Computed values

crystal & symmetry & case & functional & remark & result \\
\hline
ordered Si0.25Ge0.75SSe & No. 1 & - & r²SCAN+D3(BJ) & doubtful & hole mass (harmonic mean over directions) 2.258 m_e \\
Mg3Hg3S4Te2 & No. 156 & - & PBEsol & - & bulk modulus 49 GPa \\
ordered Ba0.5Sr0.5ZnO2 & No. 31 & - & r²SCAN+D4 & doubtful: it includes the strain energy of another functional's geometry & energy of mixing from SrZnO2 and BaZnO2 in the Pnma structure 12.39 meV/atom \\
RbKNaAs & No. 186 & - & PET-OMAD-S (machine-learned potential) & without LO-TO splitting & top optical phonon 155 cm⁻¹ \\
Al6GaN3As4 & R3m & - & r2SCAN & - & density 3.988 g/cm³; mean distance to the nearest neighbour 2.124 Å; lattice constant a 3.615 Å; lattice constant c 63.28 Å; mean distance from the N site to its 4 nearest neighbours 2.087 Å \\
MnCo2In & Fm-3m & - & LDA & - & energy of formation 0.1 eV per atom \\
Ba2RuRhSi2 & P-4m2 & - & r2SCAN & doubtful: it relaxed to a cell whose proportions differ from the given one's by over 8% & elastic constant C33 18.28 GPa; elastic constant C44 5.13 GPa; Poisson's ratio (Hill average) 0.233; longitudinal speed of sound in a polycrystal 3.206 km/s; transverse speed of sound in a polycrystal 1.891 km/s; elastic Debye temperature 203.2 K \\
CsRb2Au3Br6 & C2/m & on the lattice of CsK2Au3Br6 & r2SCAN & - & mean distance to the nearest neighbour 2.650 Å; mean distance from the Rb site to its 6 nearest neighbours 3.366 Å \\
CuSiAsSe & No. 160 & - & PBEsol & - & lowest optical phonon at the zone centre (negative if imaginary) 59.36 cm⁻¹ \\
HfSc3Ta4Ga4 & No. 107 & -4.5% strain applied along the [100] axis & mBEEF & - & calculated band gap 0.0 eV \\
ordered TlI0.5Cl0.5 & No. 38 & -1% equibiaxial strain in (001) & LDA (VWN) & - & calculated band gap 1.5 eV \\
ZrSeTe & No. 12 & - & r²SCAN+rVV10 & - & density 5.771 g/cm³; mean distance to the nearest neighbour 2.756 Å; lattice constant a 14.51 Å; lattice constant b 3.894 Å; lattice constant c 6.733 Å; β of the conventional cell 115.7 ° \\